| crystal | symmetry | functional | result |
|---|---|---|---|
| Sn2SeS3 | No. 2 | HSE06 | ε_inf 6.61; refractive index n 2.57; double refraction 0.551; below-gap reflectance 0.193; electronic polarizability α_e 22.6 Å³ per formula unit |
| Cs2LiPO4 | No. 36 | r²SCAN | refractive index for light polarized along the a axis 1.638; n (E ∥ b) 1.627; n_c 1.621 |